Computed values

Q: What does r2SCAN meta-GGA give for ZnS (No. 156)?
A: The hole effective mass in the ab plane is 0.88 m0 and the mh* along c is 1.5 m0.
Measurements on ZnS (hexagonal) find a hole mass of 1.4 m_e (along c, heavy hole). Measurements on ZnS (wurtzite, P63mc) find a hole mass of 0.49 m_e (in the basal plane, 298 K).

Task: estimate the r2SCAN meta-GGA result for Sr₄CuAu₃ (No. 25) (remark: metallic, and in good metals electrons carry most of the heat).
Answer: B/G 2.10, longitudinal sound velocity 2.99 km/s, transverse wave speed cT 1.61 km/s, mean sound velocity vm 1.80 km/s, Debye temperature (ΘD) 174 K and minimum lattice thermal conductivity 0.36 W m⁻¹ K⁻¹

Q: What does r2SCAN meta-GGA give for Ir8Pd (I4/mmm)?
A: The avg. Bader vol. (Pd) is 13.2 Å³ and the avg. Bader vol. (Ir) is 14.4 Å³.

Task: estimate the r2SCAN meta-GGA result for CuPdScO4 (Imma).
Answer: NN Cu–O separation 2.00 Å, NN Pd–O separation 2.06 Å and NN Sc–O separation 2.09 Å

Q: What does r2SCAN+rVV10 shifted to the HSE06 gap give for RbKPb₂Sb₂ (No. 156)?
A: The calculated blueshift of the absorption onset from the bandgap is 0.18 eV, the E_onset (direct absorption, α = 10/μm) is 1.51 eV, the α_direct at λ = 589 nm is 36 per μm and the photovoltaic efficiency limit of a 0.5 μm film from direct optical transitions is 17.7 %.

Q: What does r2SCAN meta-GGA give for Mn₂WGe (No. 139)?
A: The DOS at the Fermi level (SOC included) is 0.46 per eV per atom.

Task: estimate the r2SCAN+SOC result for InB₃O₆ (No. 5).
Answer: spin splitting of the valence band 0.00 meV and conduction-band spin splitting 0.00 meV

Task: estimate the r2SCAN meta-GGA result for CdSeF₆ (No. 148).
Answer: energy above the hull (EAH) 121 meV/atom, cohesive energy 3.05 eV/atom and ρ 4.37 g cm⁻³

Task: estimate the r2SCAN+rVV10 result for FrKTe₅ (No. 8).
Answer: E_form -0.61 eV/atom

Task: estimate the r2SCAN meta-GGA result for YTiP (No. 62).
Answer: magnetic moment per atom 0.00 μB per atom

Task: estimate the r2SCAN meta-GGA result for Ta₁₄NbRh (No. 65).
Answer: average net Bader charge per Ta atom 0.10 e, average net Bader charge per Nb atom 0.13 e and average net Bader charge per Rh atom -1.53 e

Q: What does r2SCAN meta-GGA give for WN₂ (No. 227)?
A: The bulk modulus B is 131 GPa.

Q: What does r2SCAN+rVV10 shifted to the HSE06 gap give for rock-salt BaO (Fm-3m)?
A: The E_onset (direct absorption, α = 10/μm) is 5.11 eV, the α_direct at λ = 589 nm is 0.00 per μm and the photovoltaic efficiency limit of a 0.5 μm film from direct optical transitions is 1.0 %.

Task: estimate the r2SCAN meta-GGA result for YHfSn (P4/nmm).
Answer: interband contribution to ε2 at 0.5 eV 38, interband contribution to ε2 at 0.75 eV 30, interband contribution to ε2 at 1 eV 18, interband contribution to ε2 at 1.25 eV 13, interband contribution to ε2 at 1.5 eV 18 and interband contribution to ε2 at 2 eV 18

Q: What does r2SCAN+rVV10 give for Np₃Te₄ (No. 220)?
A: The DOS at the Fermi level (SOC included) is 0.56 per eV per atom.

Q: What does r2SCAN meta-GGA give for ScCuB (No. 63)?
A: The σ_abs/V for a small spherical nanoparticle in water at λ = 400–700 nm is 13 μm²/μm³ and the σ_abs/V for a small spherical nanoparticle in water at λ = 700–1350 nm is 6.4 μm²/μm³.

Task: estimate the r2SCAN meta-GGA result for Y₄Mo₂Al₃C₃ (No. 15).
Answer: NN Mo–C separation 2.09 Å, NN Y–C separation 2.46 Å and NN Al–Al separation 2.57 Å

Task: estimate the HSE06 hybrid DFT result for Tl₂PbI₄ (No. 12).
Answer: calculated direct gap Eg^dir 2.32 eV, calculated band gap including spin-orbit coupling 1.77 eV and calculated smallest direct gap including spin–orbit coupling (SOC) 1.77 eV

Q: What does r2SCAN+U give for Ba₄FePu₃O₁₂ (No. 2)?
A: The NN Pu–O separation is 2.05 Å, the NN Fe–O separation is 2.06 Å and the NN Ba–O separation is 2.78 Å.

Q: What does r2SCAN+rVV10 give for Cs2CeTb2Se6 (C2/m) (remark: 4f levels left out)?
A: The calculated energy band gap is 1.15 eV.

Task: estimate the r2SCAN+rVV10 result for Sr₂GaSnAs (No. 11).
Answer: shear modulus μ 21.1 GPa, elastic modulus 52.6 GPa, Poisson's ratio σ 0.25, ρ 4.67 g cm⁻³, bulk modulus of elasticity 33.8 GPa and Ranganathan–Ostoja-Starzewski anisotropy index 0.68

Q: What does r2SCAN meta-GGA give for La₂InSi₂ (No. 55)?
A: The (ρλ)_max (worst transport axis) is 65.9 ×10⁻¹⁶ Ω m².

Task: estimate the r2SCAN meta-GGA result for LaRuIrGa₂ (No. 119).
Answer: shear modulus μ 44.6 GPa, elastic modulus 119 GPa, Poisson's ratio σ 0.34, ρ 10.1 g cm⁻³, bulk modulus of elasticity 122 GPa and Ranganathan–Ostoja-Starzewski anisotropy index 0.44

Task: estimate the r2SCAN meta-GGA result for Gd₄Al₄O₁₁ (No. 1).
Answer: valence-band separation Ev1 − Ev2 within the VBM spin channel 0.09 eV